Calculations on PtRh2Mg [P4/mmm, tetragonal] with HSE06 hybrid DFT yield a DOS within ~0.4 eV of EF of 0.489 states/eV per atom.

Calculations on the Sn2Ni (010) surface [Pnma, orthorhombic] (4.0 Å thick layer) with r2SCAN+rVV10 yield an electron work function of 4.6 eV.

Calculations on the Ti4MgN5 (010) surface [Immm, orthorhombic] (6.3 Å thick layer) with HSE06 hybrid DFT yield an electron work function of 2.7 eV.

With HSE06 hybrid DFT, we obtain for Cu2Ac2O2SeS [Imma, orthorhombic] an excess enthalpy over a mechanical mixture of P4/nmm AcCuOS and P4/nmm AcCuOSe of 0.853 meV atom⁻¹.

With r2SCAN meta-GGA, we obtain for Re at the Cr position in L12-ordered Pt3Cr (1 in every 8 substituted) a lattice parameter a of 3.902 Å, a mean distance between the dopant and its 12 nearest neighbours of 2.732 Å and a relative variation of the volume per atom of 0.635 %.

With BEEF-vdW, we obtain for a neutral Cu-on-Au antisite defect in Sn2AuCu4Ag [Amm2, orthorhombic] (simulation box of 32 atoms) a DOS within ~0.4 eV of EF of 0.265 states/eV per atom.

Calculations on Ni substituting for Si in A15 Mo3Si [Pm-3n] (1 in 8) with r2SCAN meta-GGA yield a lattice parameter a of 4.886 Å, a mean distance between the dopant and its 12 nearest neighbours of 2.724 Å and a relative variation of the volume per atom of -0.242 %.

Calculations on the PbTe3 (100) surface [P4/nmm, tetragonal] (8.9 Å thick layer) with r2SCAN+rVV10 yield a calculated electronic band gap of 0.0 eV.

Calculations on AlSc2N3 [I4/mmm, tetragonal] with HSE06 hybrid DFT yield an effective mass of electrons of 0.27 m_0.

Calculations on Cr2Mo3N5 [P-6m2, hexagonal] with HSE06 hybrid DFT yield a DOS within ~0.4 eV of EF of 0.552 states/eV per atom.

Calculations on Cu2CaSb2O4Se2 [I4/mmm, tetragonal] with HISS yield a DOS within ~0.4 eV of EF of 0.239 states/eV per atom.

Calculations on a neutral Sb vacancy in YNi4Sb2 [P42/mnm] (28-atom cell) with rev-vdW-DF2 yield a DOS within ~0.4 eV of EF of 0.824 states/eV per atom.

Calculations on Pb5Sn3Ca4Eu2 [C2, monoclinic] with HSE06 hybrid DFT yield a calculated electronic band gap of 0.0 eV.

Calculations on Sn substituting for P in SrPS3 [P21/c] (25% Sn) with DFT-LDA yield a calculated width of the largest electronic gap close to EF of 2.262 eV and a calculated ε(lowest unoccupied) − ε(highest occupied) of 0.021 eV.

With vdW-DF-C09, we obtain for the CuNiCo2 (11-20) surface [P3m1, trigonal] (7.4 Å thick layer) an electron work function of 4.2 eV.

Calculations on SnIr2U2 [P4/mbm, tetragonal] with MS0 (remark: doubtful: it includes the strain energy of another functional's geometry) yield a formation energy from the elements of -0.4 eV atom⁻¹.

Calculations on the GaCu2NiSc4 (11-20) surface [R-3m, rhombohedral] (4.5 Å thick layer) with PET-OMat-S (machine-learned potential) yield a surface energy σ of 1.1 J/m^2.

Calculations on a neutral Ge-on-Au antisite defect (site 2 of 3) in AgAu4La2Ge3 [P-4m2, tetragonal] (simulation box of 30 atoms) with r2SCAN meta-GGA yield an average outward displacement of the defect's nearest neighbors of 0.033 Å and a largest atomic shift in the host crystal of 0.141 Å.

With MS0, we obtain for Cu2MoCl6 [R3] a magnetic moment per atom of 0.2 μB/atom.

With DFT (PBEsol), we obtain for Al3RhMg3Si2 [P-62m, hexagonal] (remark: doubtful) a DOS within ~0.2 eV of EF of 0.387 states/eV per atom.

With MACE-MPA-0 (machine-learned potential), we obtain for a neutral Cu-on-Co antisite defect in Al6Cu2CoIr [P3m1, trigonal] (40 atoms per supercell, pure elements as reference) a defect formation energy of 0.8 eV.

With DFT (PBEsol), we obtain for Co2MgSi [Immm] a K0 of 183 GPa.

With DFT (PBEsol), we obtain for the neutral Ga vacancy (next to 2 P and 2 Sb) in ordered Ga0.5Al0.5P0.75Sb0.25 [Amm2, orthorhombic] (simulation box of 32 atoms) a calculated ε(lowest unoccupied) − ε(highest occupied) of 0.000 eV.

As measured, InBiBa2Se5 (Cmc21) has an optical gap of 1.4 eV (powder, 298 K, diffuse reflectance). With DFT (PBEsol), we obtain for InBiBa2Se5 [Cmc21, orthorhombic] a calculated width of the largest electronic gap close to EF of 0.979 eV and a calculated ε(lowest unoccupied) − ε(highest occupied) of 0.979 eV.

With DFT-LDA, we obtain for the Li2CsSb (100) surface [Pmmn, orthorhombic] (4.8 Å thick layer) an ionization energy of 2.5 eV.

Measurements on bulk Cu0.75Ni0.25 (alloy, Fm-3m) find a band gap of 0 eV (metallic, no gap). With r2SCAN+rVV10, we obtain for the (110) surface of NiCu3 [P4/mmm] (3.5 Å film) a calculated electronic band gap of 0.0 eV.

With HSE06 hybrid DFT, we obtain for the GaZn2Ag (110) surface [P4/mmm, tetragonal] (9.6 Å thick layer) (remark: doubtful) a DOS within ~0.2 eV of EF of 0.188 states/eV per atom.

With r2SCAN+rVV10, we obtain for MoTi2Ba3O9 [P-3m1, trigonal] a DOS within ~0.4 eV of EF of 0.283 states/eV per atom.

With optPBE-vdW, we obtain for the Al5Co4Mn (110) surface [P4/mmm, tetragonal] (6.0 Å thick layer) a DOS within ~0.2 eV of EF of 0.769 states/eV per atom, a near-EF spin polarization of -10.10 % and a maximum atom-resolved spin moment of 2.896 μ_B.

Calculations on a nanosheet of ordered Hf0.6Zr0.4S1.6Te0.4 [Cm, monoclinic] (1-layer slab) with optPBE-vdW yield a conduction band minimum below the vacuum level of 5.2 eV.

Calculations on Mo4W2NbTa2 [C2/m, monoclinic] with DFT (PBEsol) yield an average volume per atom of 16 Å3/atom.

With PET-OMAD-S (machine-learned potential), we obtain for Cu13Pt2 [P-1, triclinic] a K0 of 162 GPa.